Simulation summary

1. Cu₂Ni₂O₆Te in No. 12: hybrid DFT (HSE06) (remark: doubtful: it includes the strain energy of another functional's geometry) formation energy -0.87 eV/atom
2. Pb₅S₅SeSn in No. 6: PET-MAD-S 1.6 (machine-learned potential) formation energy -0.66 eV/atom
3. Ge2TiSiO8 in Pmmm: TPSS (remark: doubtful: it includes the strain energy of another functional's geometry) formation energy -2.29 eV/atom
4. As₂BaO₁₁Ta₂ in No. 166: DFT (r2SCAN) formation energy -2.47 eV/atom